According to MACE-MPA-0 (machine-learned potential), Sn3Ge3P7N (P-6) (remark: doubtful: the cell and its end members may not have kept one structure) has a ΔE_mix vs. P-6 Sn3Ge3N8 and P-6 Sn3Ge3P8 of -10.96 meV atom⁻¹. According to DFT-PBE, Sn3Ge3P5N3 (P-6) (remark: doubtful: it includes the strain energy of another functional's geometry) has a ΔE_mix vs. P-6 Sn3Ge3N8 and P-6 Sn3Ge3P8 of 264.6 meV atom⁻¹.